DFT results

r2SCAN run on Ba3Be3AsP2H3 [R3] finished: mean electronic relative permittivity = 8.083, long-wavelength refractive index (mean over directions) = 2.843
r2SCAN run on monoclinic Cd2MgZnS2Se2 [Pm] finished: mean electronic relative permittivity = 5.363, long-wavelength refractive index (mean over directions) = 2.316
r2SCAN run on tetragonal AgAlS2 [P-4m2] finished: mean electronic relative permittivity = 5.261, long-wavelength refractive index (mean over directions) = 2.294, birefringence (extraordinary less ordinary index) = 0.134; vs measured: AgAlS2 (chalcopyrite, I-42d): refractive index 2.3
PBEsol run on Cs3YNb2O8 [P-3m1] finished: mean electronic relative permittivity = 3.431, long-wavelength refractive index (mean over directions) = 1.852, birefringence (extraordinary less ordinary index) = -0.007
r2SCAN run on Au2Ga2Se3S [Cm] finished: mean electronic relative permittivity = 6.814, long-wavelength refractive index (mean over directions) = 2.610
r2SCAN+D4 run on Ba2CaZnO4 [Cmmm] finished: mean electronic relative permittivity = 4.215, long-wavelength refractive index (mean over directions) = 2.053
PBEsol run on CsRb3Pt2H4 [Amm2] (remark: doubtful) finished: mean electronic relative permittivity = 5.104, long-wavelength refractive index (mean over directions) = 2.259
PBEsol run on FrTl2Cl3 [I4/mmm] finished: mean electronic relative permittivity = 3.663, long-wavelength refractive index (mean over directions) = 1.914, birefringence (extraordinary less ordinary index) = 0.023
r2SCAN run on α-RbN3 finished: mean electronic relative permittivity = 2.460, long-wavelength refractive index (mean over directions) = 1.568, birefringence (extraordinary less ordinary index) = -0.196
r2SCAN+D4 run on CaIn2O4 [P21/m] finished: mean electronic relative permittivity = 3.791, long-wavelength refractive index (mean over directions) = 1.947
r2SCAN run on monoclinic CsTlTeSe4 [Cm] (remark: doubtful) finished: mean electronic relative permittivity = 8.198, long-wavelength refractive index (mean over directions) = 2.863
EV93 run on CsCaCO3F [P-6m2], on the lattice of CsPbCO3F finished: mean electronic relative permittivity = 2.424, long-wavelength refractive index (mean over directions) = 1.557, birefringence (extraordinary less ordinary index) = -0.116